[PBE+D3(BJ)] HfF2Cl2 [Cmmm]: density = 3.623 g/cm³, mean distance to the nearest neighbour = 2.178 Å, lattice constant a = 4.132 Å, lattice constant b = 15.44 Å, lattice constant c = 4.128 Å, mean distance from the Cl site to its first shell of neighbours = 2.349 Å
[LDA] NaBa3BiO6 [R-3c], +1% uniaxial deformation along [1-100]: electron effective mass = 0.50 electron masses
[PET-OMat-S (machine-learned potential)] Ga2PAs [P3m1]: lowest optical phonon at the zone centre (negative if imaginary) = 60.49 cm⁻¹
[PBEsol] BaCoSO [Cmcm], +1.5% uniaxial deformation along [010]: magnetic moment = 0.71 μB per atom